Cd3O2(SO4) (P-1) | r²SCAN shifted to the HSE06 gap | n(0): 1.81 | electronic part of the relative permittivity (ε_el): 3.28 | 589 nm refractive index: 1.85 | Δn (long-wavelength limit): 0.020 | birefringence at 589 nm: 0.015 | ν_d: 29